{"formula": "B2C2Y", "sg": "P4/mbm, tetragonal", "xc": "DFT-LDA", "remark": "doubtful: it includes the strain energy of another functional's geometry", "enthalpy of formation [eV atom⁻¹]": -0.51}
{"formula": "AlO4P", "sg": "Cmcm, orthorhombic", "xc": "evGW@r²SCAN", "calculated energy band gap [eV]": 9.32, "lab value": "AlO4P (phase not stated): optical gap 8.1 eV"}
{"formula": "AuCdNaS2Se2Si", "sg": "P1, triclinic", "xc": "PET-MAD-S 1.6 (machine-learned potential)", "softest optical mode frequency at q = 0 (negative if unstable) [cm⁻¹]": 45.88}
{"formula": "NbPt2S6Se2Ta", "sg": "Cm, monoclinic", "xc": "SCAN+rVV10", "atomic volume [Å3/atom]": 19.4}
{"formula": "GaIO6Pb", "sg": "P312, trigonal", "case": "(0001) biaxial strain, ε∥ = +1%, ε⊥ = 0", "xc": "evGW0@r²SCAN", "calculated minimum vertical band gap [eV]": 4.582}
{"formula": "AgCuSb", "sg": "P4/nmm, tetragonal", "xc": "GGA-PBEsol", "softest optical mode frequency at q = 0 (negative if unstable) [cm⁻¹]": 62.94}
{"formula": "Y2AlN3", "sg": "Immm", "xc": "HSE06 hybrid DFT", "a-axis length [Å]": 3.242, "lattice parameter b [Å]": 4.794, "c-axis lattice parameter [Å]": 9.742, "crystal density [g/cm³]": 5.413, "avg. NN distance rNN [Å]": 2.227, "average distance d_avg from Al to the 6 nearest atoms [Å]": 2.243}
{"formula": "GeO4Ti", "sg": "I-4m2, tetragonal", "xc": "DD-RSH-CAM", "calculated energy band gap [eV]": 5.39}
{"formula": "Ge2SiN4", "sg": "Imma", "xc": "HSE06 hybrid DFT", "calculated energy band gap [eV]": 3.68}
{"formula": "BaMoO6P", "sg": "P312, trigonal", "xc": "rMS-RPBEl", "remark": "not the ground state", "maximum spin magnetic moment on a single atom [μ_B]": 0.833}
{"formula": "CuInSn", "sg": "F-43m, cubic", "xc": "WC", "atomic volume [Å3/atom]": 21.1}
{"formula": "AlNi2Pd", "sg": "P4/mmm, tetragonal", "xc": "r2SCAN meta-GGA", "a-axis length [Å]": 3.621, "c-axis lattice parameter [Å]": 3.723, "crystal density [g/cm³]": 8.530, "avg. NN distance rNN [Å]": 2.561}
{"formula": "FK3O4", "sg": "I4/mmm, tetragonal", "xc": "HSEsol", "remark": "without LO-TO splitting", "top zone-centre optical mode [cm⁻¹]": 1303}
{"formula": "Ag2Ba2H2SeTe", "sg": "P4mm, tetragonal", "xc": "HSE06 hybrid DFT", "crystal density [g/cm³]": 6.139, "avg. NN distance rNN [Å]": 2.745, "a-axis length [Å]": 4.492, "c-axis lattice parameter [Å]": 9.370, "average H-site bond length (4 nearest neighbors) [Å]": 2.670}
{"formula": "Ag3In3SeTe5", "sg": "Cm, monoclinic", "xc": "GGA-PBEsol", "longitudinal wave velocity of the polycrystalline aggregate [km/s]": 3.497, "vt (polycrystal) [km/s]": 1.724, "Debye temperature from elastic constants [K]": 196.2}
{"formula": "GaIn3S3Se3", "sg": "R3, rhombohedral", "xc": "PBEsol+D3(BJ)", "enthalpy of formation [eV atom⁻¹]": -0.56}
{"formula": "Fe2PSiY", "sg": "I4mm, tetragonal", "xc": "r2SCAN meta-GGA", "crystal density [g/cm³]": 6.103, "avg. NN distance rNN [Å]": 2.368, "a-axis length [Å]": 3.871, "c-axis lattice parameter [Å]": 9.428, "average Y-site bond length (18 nearest neighbors) [Å]": 3.080}
{"formula": "Ag2In", "sg": "Cmcm, orthorhombic", "case": "-0.75% (001) biaxial strain", "xc": "SevenNet-0 (machine-learned potential)", "E_strained − E_unstrained [meV/atom]": 0.410, "mean in-plane stress σ∥ (positive = tensile) [GPa]": -0.432}
{"formula": "ordered Hf0.5Ti0.5Ag", "sg": "P4mm, tetragonal", "xc": "TPSS", "atomic volume [Å3/atom]": 18.0}
{"formula": "B2 LiPd", "xc": "r2SCAN meta-GGA", "average DOS within approximately ±0.2 eV of the Fermi level [states/eV per atom]": 0.299, "mean Fermi velocity ⟨vF⟩ [10⁵ m/s]": 8.300, "intraband plasma frequency ωp (isotropic average) [eV]": 7.166, "(ρλ)_avg over directions [10⁻¹⁶ Ω m²]": 10.50}
{"formula": "Al2B2P3Sb", "sg": "R3m, rhombohedral", "xc": "AM05", "calculated energy band gap [eV]": 0.59}
{"formula": "CMo4NSi2", "sg": "P-3m1, trigonal", "xc": "DFT-LDA", "average DOS within approximately ±0.2 eV of the Fermi level [states/eV per atom]": 0.822}
{"formula": "InTi2W", "sg": "P4/mmm, tetragonal", "xc": "r²SCAN-L", "enthalpy of formation [eV atom⁻¹]": -0.18}
{"formula": "FrCs2I2Br", "sg": "Cm", "xc": "r2SCAN meta-GGA", "crystal density [g/cm³]": 4.023, "avg. NN distance rNN [Å]": 3.785, "a-axis length [Å]": 28.23, "lattice parameter b [Å]": 5.428, "c-axis lattice parameter [Å]": 9.402, "cell angle beta (conventional cell) [degrees]": 109.5}
{"formula": "NNi3Sn", "sg": "Pm-3m, cubic", "case": "+3% (111) biaxial strain", "xc": "DFT-LDA", "average DOS within approximately ±0.2 eV of the Fermi level [states/eV per atom]": 0.783}
{"formula": "MoNi2Pt", "sg": "Pmm2, orthorhombic", "xc": "GGA-PBEsol", "average DOS within approximately ±0.2 eV of the Fermi level [states/eV per atom]": 1.127, "mean Fermi velocity ⟨vF⟩ [10⁵ m/s]": 2.587, "Hill-averaged shear modulus GH [GPa]": 86.86, "Hill Young's modulus EH [GPa]": 234.9, "intraband plasma frequency ωp (isotropic average) [eV]": 4.498, "(ρλ)_avg over directions [10⁻¹⁶ Ω m²]": 7.661}
{"formula": "Al2Cd2O5", "sg": "Ima2, orthorhombic", "case": "in the Ca2Al2O5 lattice", "xc": "HSE06 hybrid DFT", "calculated energy band gap [eV]": 2.36}
{"formula": "MoPtW2", "sg": "Pmmm, orthorhombic", "xc": "r2SCAN meta-GGA", "average DOS within approximately ±0.2 eV of the Fermi level [states/eV per atom]": 0.748, "mean Fermi velocity ⟨vF⟩ [10⁵ m/s]": 4.453, "intraband plasma frequency ωp (isotropic average) [eV]": 6.031, "(ρλ)_avg over directions [10⁻¹⁶ Ω m²]": 8.214}
{"formula": "CaGa4YZn2", "sg": "Amm2, orthorhombic", "xc": "HISS", "calculated energy band gap [eV]": 0.00}
{"formula": "CN4Ti5", "sg": "P-6m2, hexagonal", "xc": "HSE06 hybrid DFT", "average DOS within approximately ±0.2 eV of the Fermi level [states/eV per atom]": 0.238, "spin polarisation of the electronic states near the Fermi level [%]": 47.64, "maximum spin magnetic moment on a single atom [μ_B]": 0.664}
{"formula": "InMgPdTi", "sg": "P4mm, tetragonal", "case": "in the MgTiCuIn lattice", "xc": "r2SCAN meta-GGA", "average DOS within approximately ±0.2 eV of the Fermi level [states/eV per atom]": 0.793, "mean Fermi velocity ⟨vF⟩ [10⁵ m/s]": 3.165, "intraband plasma frequency ωp (isotropic average) [eV]": 4.223, "ωp (basal plane) [eV]": 3.805, "Drude ħω_p (c-axis component) [eV]": 4.955, "(ρλ)_avg over directions [10⁻¹⁶ Ω m²]": 13.32}
{"formula": "Ga2HgSc3", "sg": "P4/mmm, tetragonal", "xc": "PET-OMAD-S (machine-learned potential)", "remark": "without LO-TO splitting", "top zone-centre optical mode [cm⁻¹]": 219}